Crystal, Symmetry, Case, Method, Density of states within about 0.4 eV of the Fermi level [states/eV per atom]
HfTe, P-6m2, "neutral Hf-on-Te antisite, 36-atom cell", DFT-PBEsol, 0.393